We ran DFT-r2SCAN on an O atom (bonded to 1 Ga and 2 Zn; to 1 Ga and 3 Zn without the defect; 3.55 Å from the defect) at interstitial H (charge +1; as a hydroxyl; nearest metals In at 2.5 Å, Zn at 2.6 Å, Zn at 2.8 Å, Ga at 2.9 Å and Zn at 3.2 Å) in low-density a-InGaZnO4 model with ρ = 5.53 g·cm⁻³ (remark: not checked against measurements; a learned potential made the glass; without the cell's charged background, about 0.2 eV higher per unit of positive charge; with the core hole its sign may differ) and found that its initial-state O 1s binding-energy shift (relative to its element's mean in the defect-free film) is -0.47 eV and its initial-state O 1s binding-energy shift (relative to the same atom without the defect) is 0.00 eV.

We ran DFT-r2SCAN on an O atom (bonded to 3 In and 1 Ga; to 2 In and 1 Ga without the defect; 3.52 Å from the defect) at interstitial H (charge -1; as a hydroxyl; nearest metals In at 2.7 Å, In at 2.7 Å, In at 2.7 Å, Ga at 2.8 Å and In at 3.2 Å) in amorphous In-Ga oxide (In:Ga = 3:1) (remark: not checked against measurements; a learned potential made the glass; metals trap two of the electrons, and in HSE06 such forms are almost never as stable as charge +1; includes a lasting rearrangement of the glass; without the cell's charged background, about 0.2 eV higher per unit of positive charge; with the core hole its sign may differ) and found that its initial-state O 1s binding-energy shift (relative to its element's mean in the defect-free film) is -0.25 eV and its initial-state O 1s binding-energy shift (relative to the same atom without the defect) is 0.02 eV.

When an O atom (bonded to 2 In and 2 Ga; 3.13 Å from the defect) at an O vacancy holding one H (charge -1; as H on metal; the missing O was bonded to 2 In and 1 Ga; nearest metals Ga at 1.6 Å, In at 1.9 Å, In at 2.3 Å, In at 3.2 Å and Zn at 3.3 Å) in non-crystalline In–Ga–Zn oxide with [In]:[Ga]:[Zn] = 1:2:1 is calculated with DFT-r2SCAN (remark: not checked against measurements; a learned potential made the glass; metals trap two of the electrons, and in HSE06 such forms are almost never as stable as charge +1; without the cell's charged background, about 0.2 eV higher per unit of positive charge; with the core hole its sign may differ), the initial-state O 1s binding-energy shift (relative to its element's mean in the defect-free film) is 0.60 eV and the initial-state O 1s binding-energy shift (relative to the same atom without the defect) is -0.09 eV.

When an O atom (bonded to 2 In and 1 Zn; 3.92 Å from the defect) at interstitial H (charge -1; as H on metal; nearest metals In at 1.9 Å, Zn at 2.0 Å, In at 2.0 Å, Ga at 3.2 Å and In at 3.5 Å) in non-crystalline In–Ga–Zn oxide with [In]:[Ga]:[Zn] = 4:1:1 is calculated with DFT-r2SCAN (remark: not checked against measurements; a learned potential made the glass; usually not the lowest form at this charge; without the cell's charged background, about 0.2 eV higher per unit of positive charge; with the core hole its sign may differ), the initial-state O 1s binding-energy shift (relative to its element's mean in the defect-free film) is -0.37 eV and the initial-state O 1s binding-energy shift (relative to the same atom without the defect) is 0.01 eV.

We ran DFT-r2SCAN on an O atom (neighbours In at 2.15 Å (which has 5 O), In at 2.17 Å (6 O), In at 2.18 Å (6 O), In at 2.45 Å (6 O)) in amorphous In-Ga-Zn oxide (In:Ga:Zn = 2:1:1) (defect-free, quenched sample 4) (remark: not checked against measurements; a learned potential made the glass) and found that its initial-state O 1s binding-energy shift (relative to its element's mean in the defect-free film) is -0.45 eV.